First-principles data

LiPSe2 [Pc] by DFT-r2SCAN -> calculated bandgap energy 0.84 eV